| formula | case | theory | remark | net growth per cycle of iridium at a deposition temperature of 100 °C [atoms/nm²] | net growth per cycle of iridium at a deposition temperature of 400 °C [atoms/nm²] |
|---|---|---|---|---|---|
| thermal Ir ALD on Ir(111) with CpIr(C2H4)2 as the precursor, O3 as the first co-reactant and H2 as the second | doses: 10 Pa for 2 s then 100 Pa for 10 s then 100 Pa for 10 s, with 5 s purges | a mean-field microkinetic model on rev-vdW-DF2 (worse than guessing on published processes) | this model missed its lab check; the model has no sink for the precursor's carbon, so any that stays limits growth; no growth of Ir; that may be false, as this functional puts deposition too far uphill | 0.024 | 0.024 |